Computed values

Calculations on Ra3Bi2MgO9 [P-3m1, No. 164] with HSE06 yield a theoretical bandgap energy of 0.47 eV.
Calculations on Rb2LiCuH4 [Fddd, No. 70] with r2SCAN yield a theoretical bandgap energy of 2.45 eV.
Calculations on ScMg3Pd12 [P4/mmm, No. 123] with r2SCAN yield a theoretical bandgap energy of 0.00 eV.
Calculations on Ti3AgC [Pm-3m, No. 221] with r2SCAN yield a theoretical bandgap energy of 0.00 eV.
With r2SCAN, we obtain for Ti4RhGa3 [P4/mmm, No. 123] a theoretical bandgap energy of 0.00 eV.
With r2SCAN+rVV10, we obtain for (H3O)2HfF6 [P-3m1, No. 164] a theoretical bandgap energy of 7.98 eV.
With HSE06, we obtain for K2BrF8 [C2/m, No. 12] a theoretical bandgap energy of 3.92 eV.
Calculations on NaSrFeH6 [F-43m] with HSE06 yield a theoretical bandgap energy of 3.37 eV.
Calculations on NiHCl4 [P-1] with HSE06 yield a theoretical bandgap energy of 2.95 eV.
Calculations on Ba4IrAuBr2 [P2/m, No. 10] with r2SCAN+rVV10 yield a theoretical bandgap energy of 0.00 eV.
With r2SCAN, we obtain for TaNiAs2 [P-3m1] a theoretical bandgap energy of 0.00 eV.
Calculations on ScCoIrAl [F-43m, No. 216] with HSE06 yield a theoretical bandgap energy of 0.00 eV.